DFT results

Bi4Nb2O11 in P-1 by DFT-r2SCAN → formation energy from the elements -2.0 eV/atom
LaTaSi in No. 129 by DFT-r2SCAN → formation energy from the elements -0.6 eV/atom